CsRbSnSe3 [C2/m, monoclinic]
functional: r2SCAN+rVV10
number of electrons in occupied 5p states per Cs atom: 6.0
normalized first moment of the occupied Cs 5p projected density of states about the VBM: -7.59 eV
number of electrons in occupied 4p states per Rb atom: 6.0
normalized first moment of the occupied Rb 4p projected density of states about the VBM: -10.12 eV
number of electrons in occupied 5s states per Sn atom: 1.2
normalized first moment of the occupied Sn 5s projected density of states about the VBM: -7.50 eV

Ca2PtB10 [Pbam]
functional: DFT-r2SCAN
number of electrons in occupied 5d states per Pt atom: 8.5
occupied Pt 5d band center relative to the Fermi level: -4.79 eV
number of electrons in occupied 2p states per B atom: 2.6
occupied B 2p band center relative to the Fermi level: -4.84 eV

PbRe2O6 [R-3m, rhombohedral]
functional: DFT-r2SCAN
number of electrons in occupied 6s states per Pb atom: 1.9
occupied Pb 6s band center relative to the Fermi level: -7.97 eV
number of electrons in occupied 6p states per Pb atom: 0.9
occupied Pb 6p band center relative to the Fermi level: -5.14 eV
number of electrons in occupied 5d states per Re atom: 4.4
occupied Re 5d band center relative to the Fermi level: -5.00 eV

AsTeSe2 [P1, triclinic]
functional: r2SCAN+rVV10
number of electrons in occupied 4s states per As atom: 1.8
normalized first moment of the occupied As 4s projected density of states about the VBM: -10.79 eV
number of electrons in occupied 4p states per As atom: 2.9
number of electrons in occupied 5s states per Te atom: 1.9
normalized first moment of the occupied Te 5s projected density of states about the VBM: -11.05 eV
number of electrons in occupied 5p states per Te atom: 3.9

BaCuV2O7 [Pnma, orthorhombic]
functional: r2SCAN+U
number of electrons in occupied 5p states per Ba atom: 5.9
normalized first moment of the occupied Ba 5p projected density of states about the VBM: -10.42 eV
number of electrons in occupied 3d states per Cu atom: 9.1
normalized first moment of the occupied Cu 3d projected density of states about the VBM: -3.13 eV
number of electrons in occupied 3d states per V atom: 2.9
normalized first moment of the occupied V 3d projected density of states about the VBM: -3.27 eV

CrGaAl [P42/mmc, tetragonal]
functional: DFT-r2SCAN
number of electrons in occupied 3p states per Al atom: 2.0
occupied Al 3p band center relative to the Fermi level: -3.93 eV

MoFe2ZnN [P4/mmm, tetragonal]
functional: DFT-r2SCAN
number of electrons in occupied 2p states per N atom: 4.2
occupied N 2p band center relative to the Fermi level: -7.08 eV

Ti3Co4Ge4 [Immm, orthorhombic]
functional: DFT-r2SCAN
number of electrons in occupied 3d states per Ti atom: 2.9
occupied Ti 3d band center relative to the Fermi level: -2.01 eV
number of electrons in occupied 3d states per Co atom: 7.9
occupied Co 3d band center relative to the Fermi level: -2.13 eV
number of electrons in occupied 4s states per Ge atom: 1.4
occupied Ge 4s band center relative to the Fermi level: -9.63 eV

U2Pt2In [P4/mbm, tetragonal]
functional: DFT-r2SCAN
number of electrons in occupied 5s states per In atom: 1.1
occupied In 5s band center relative to the Fermi level: -5.64 eV
number of electrons in occupied 5p states per In atom: 1.9
occupied In 5p band center relative to the Fermi level: -2.48 eV

BaMo2F8 [Immm, orthorhombic]
functional: r2SCAN+U
number of electrons in occupied 5p states per Ba atom: 6.0
normalized first moment of the occupied Ba 5p projected density of states about the VBM: -11.08 eV
number of electrons in occupied 4d states per Mo atom: 3.8
normalized first moment of the occupied Mo 4d projected density of states about the VBM: -2.41 eV
number of electrons in occupied 2p states per F atom: 5.6
normalized first moment of the occupied F 2p projected density of states about the VBM: -4.23 eV

PdGaSn3 [C2/m, monoclinic]
functional: DFT-r2SCAN
number of electrons in occupied 4d states per Pd atom: 9.3
occupied Pd 4d band center relative to the Fermi level: -3.98 eV
number of electrons in occupied 4s states per Ga atom: 1.3
occupied Ga 4s band center relative to the Fermi level: -5.99 eV
number of electrons in occupied 4p states per Ga atom: 1.9
occupied Ga 4p band center relative to the Fermi level: -4.15 eV

Mg2AuZn [P4/mmm, tetragonal]
functional: DFT-r2SCAN
number of electrons in occupied 5d states per Au atom: 9.8
occupied Au 5d band center relative to the Fermi level: -5.20 eV
number of electrons in occupied 3d states per Zn atom: 10
occupied Zn 3d band center relative to the Fermi level: -7.70 eV

C18H18OSi [P21, monoclinic]
functional: r2SCAN+rVV10
number of electrons in occupied 2p states per O atom: 4.2
normalized first moment of the occupied O 2p projected density of states about the VBM: -4.49 eV

ordered Mg1.5Zn4.5Ag [Immm, orthorhombic]
functional: DFT-r2SCAN
number of electrons in occupied 4d states per Ag atom: 9.9
occupied Ag 4d band center relative to the Fermi level: -5.51 eV
number of electrons in occupied 3d states per Zn atom: 10
occupied Zn 3d band center relative to the Fermi level: -7.79 eV

La3Ge6N11 [P4bm]
functional: DFT-r2SCAN
number of electrons in occupied 4p states per Ge atom: 1.2
normalized first moment of the occupied Ge 4p projected density of states about the VBM: -4.08 eV
number of electrons in occupied 2p states per N atom: 4.3
normalized first moment of the occupied N 2p projected density of states about the VBM: -2.37 eV

Tl3Ce3FeSe8 [R-3m, rhombohedral]
functional: r2SCAN+rVV10
number of electrons in occupied 3d states per Fe atom: 6.1
occupied Fe 3d band center relative to the Fermi level: -4.78 eV
number of electrons in occupied 4p states per Se atom: 4.6
occupied Se 4p band center relative to the Fermi level: -2.37 eV

Ba2CeTaO6 [C2/m, monoclinic]
functional: r2SCAN+U
number of electrons in occupied 5p states per Ba atom: 5.9
normalized first moment of the occupied Ba 5p projected density of states about the VBM: -13.75 eV
number of electrons in occupied 5d states per Ce atom: 1.2
normalized first moment of the occupied Ce 5d projected density of states about the VBM: -5.16 eV
number of electrons in occupied 4f states per Ce atom: 1.3
normalized first moment of the occupied Ce 4f projected density of states about the VBM: -0.50 eV

Y3Ag [P4/mmm, tetragonal]
functional: DFT-r2SCAN
number of electrons in occupied 4d states per Y atom: 2.1
occupied Y 4d band center relative to the Fermi level: -1.10 eV
number of electrons in occupied 4d states per Ag atom: 9.7
occupied Ag 4d band center relative to the Fermi level: -5.19 eV

Cs2In3 [I4/mmm, tetragonal]
functional: DFT-r2SCAN
number of electrons in occupied 5p states per Cs atom: 5.9
occupied Cs 5p band center relative to the Fermi level: -10.62 eV
number of electrons in occupied 5s states per In atom: 1.2
occupied In 5s band center relative to the Fermi level: -5.19 eV
number of electrons in occupied 5p states per In atom: 2.2
occupied In 5p band center relative to the Fermi level: -2.20 eV

SrRuAsF [P4/nmm, tetragonal]
functional: DFT-r2SCAN
number of electrons in occupied 2p states per F atom: 5.8
occupied F 2p band center relative to the Fermi level: -6.59 eV

Co2Pd [I4/mmm]
functional: DFT-r2SCAN
number of electrons in occupied 3d states per Co atom: 7.6
occupied Co 3d band center relative to the Fermi level: -3.16 eV
number of electrons in occupied 4d states per Pd atom: 9.4
occupied Pd 4d band center relative to the Fermi level: -3.35 eV

C10H15As5Cu2FeI2 [P-1, triclinic]
functional: r2SCAN+rVV10
number of electrons in occupied 3d states per Fe atom: 6.9
normalized first moment of the occupied Fe 3d projected density of states about the VBM: -1.24 eV
number of electrons in occupied 3d states per Cu atom: 9.7
normalized first moment of the occupied Cu 3d projected density of states about the VBM: -1.92 eV
number of electrons in occupied 2p states per C atom: 3.2
number of electrons in occupied 4s states per As atom: 1.7

C4H4Mo2N2O6 [Pbca, orthorhombic]
functional: r2SCAN+rVV10
number of electrons in occupied 4d states per Mo atom: 3.4
normalized first moment of the occupied Mo 4d projected density of states about the VBM: -4.35 eV
number of electrons in occupied 2p states per C atom: 2.7
normalized first moment of the occupied C 2p projected density of states about the VBM: -5.19 eV
number of electrons in occupied 2p states per O atom: 4.7
normalized first moment of the occupied O 2p projected density of states about the VBM: -2.68 eV

Ca2Pt2Ga [Immm]
functional: DFT-r2SCAN
number of electrons in occupied 5d states per Pt atom: 9.2
occupied Pt 5d band center relative to the Fermi level: -3.36 eV
number of electrons in occupied 4s states per Ga atom: 1.5
occupied Ga 4s band center relative to the Fermi level: -6.60 eV
number of electrons in occupied 4p states per Ga atom: 2.6
occupied Ga 4p band center relative to the Fermi level: -3.07 eV